DFT results

Formula & Space group & System & lab value & Functional & Result \\
\hline
TiBr3 (titanium bromide) & #2 & - & - & DFT (r2SCAN) & largest hopping integral in the frontier d bands 0.172 eV; energy spread of the frontier d-orbital levels 0.10 eV; energy width W of the d bands nearest the Fermi level 0.77 eV; effective lattice dimensionality set by the strong intersite hopping amplitudes 2 \\
Mn2ZnPo4 & #227 & double counting: fixed, kelvin: 600 & - & PBEsol+DMFT at 600 K with a fixed double counting, paramagnetic & energy gap from paramagnetic DMFT 0.0 eV; DMFT long-time local moment along one axis in the paramagnetic state, maximum over sites 3.9 μB; maximum instantaneous local moment along a single axis (DMFT) 3.98 μB \\
Li2SiF6 & #162 & - & - & DFT (r2SCAN) & incompressibility 72 GPa \\
Cs2SiBr6 & #225 & - & - & r2SCAN+rVV10 & magnetization M 0.0 μB per atom \\
CaSnF4 (calcium tin fluoride) & #129 & - & - & hybrid DFT (HSE06) & theoretical VBM–CBM gap 4.2 eV \\
intermetallic MnNi2Pt & #123 & - & - & DFT (PBE) & magnetization M 1.2 μB per atom \\
V2CoB2 (vanadium cobalt boride) & #127 & - & - & DFT (r2SCAN) & cell volume per atom 9 Å³ per atom \\
Zn3FeInO6 & R3m & - & - & r2SCAN+U & largest atomic magnetic moment 3.78 μB; magnetic polarization J 0.00 T; energy gain of the FM state over the most stable alternative spin configuration -223 meV per magnetic atom \\
K2NiF4-type K2FeF4 & - & - & - & r2SCAN+U fit to orders & magnon band width W_mag (fit to spin configurations) 14 meV; Weiss constant from a fit to ordered spin states -112 K; spin-wave velocity v_sw from exchange constants fitted to different magnetic orders 6.3 km/s; molecular-field Néel point (fit to ordered spin states) 109 K \\
CrZnSbTe & P63mc & - & - & DFT (r2SCAN) & formation energy from the elements -0.2 eV atom⁻¹ \\
SrAu2Ga2 & P4/nmm & - & - & DFT (r2SCAN) & cell volume per atom 21 Å³ per atom \\
RbU2O6 & P4/nmm & - & - & hybrid DFT (HSE06) & Heyd–Scuseria–Ernzerhof (HSE06) energy gap E_g 2.94 eV \\
intermetallic YNi2Al5 & #71 & - & - & DFT (r2SCAN) & cell volume per atom 16 Å³ per atom \\
AgBiSe2 (silver bismuth selenide) & #11 & - & - & r2SCAN+rVV10 & incompressibility 25 GPa \\
La2Ir5PbB2 (lanthanum iridium lead boride) & #127 & - & - & DFT (r2SCAN) & cell volume per atom 17 Å³ per atom \\
TlFe2Se2 (thallium iron selenide) & #63 & - & - & DFT (r2SCAN) & cell volume per atom 22 Å³ per atom \\
Ni3Pt3GeSi2 & #189 & without spin polarization & - & DFT (r2SCAN) & crystallographic density D_x 12.73 g/cm³; cohesion energy 5.42 eV atom⁻¹; N(E_F) 0.22 per eV per atom \\
K2Ca3Ge8 (potassium calcium germanide) & #12 & - & - & DFT (r2SCAN) & crystallographic density D_x 1.94 g/cm³; cohesion energy 3.19 eV atom⁻¹ \\
Ca2GeO4 & #64 & - & Ca2GeO4 (γ, olivine type, Pnma): density = 3.53 g/cm³ & DFT (r2SCAN) & crystallographic density D_x 4.42 g/cm³; energy above the convex hull of competing phases 95 meV/atom; cohesion energy 5.48 eV atom⁻¹ \\
Tl2SiF6 & #225 & - & - & DFT (r2SCAN) & theoretical VBM–CBM gap 5.4 eV \\
Mg & #139 & - & - & DFT (r2SCAN) & magnetization M 0.0 μB per atom \\
CaCrCl4 (calcium chromium chloride) & #140 & - & - & r2SCAN+U+rVV10 & formation energy from the elements -2.0 eV atom⁻¹ \\
Ca2Ge2ICl5 & #156 & - & - & r2SCAN+rVV10 & magnetization M 0.0 μB per atom \\
MgFe2Se4 & I-4 & - & - & r2SCAN+rVV10 & formation energy from the elements -0.6 eV atom⁻¹ \\